First-principles data

amorphous SiO2 after drying, with 1.4 free OH/nm² and exposed, strained Si centers, adsorbed product of the step O-H* + SiMe3(NMe2) → O-SiMe3* + HNMe2, coverage 0.69 per nm² / r2SCAN on r2SCAN+rVV10 geometries (remark: one small patch, and a learned potential made the glass; the surface is metastable, as it has a lower form; the product may have lower forms) / adsorbate-induced vacuum level shift relative to the adsorbate-free surface -0.22 eV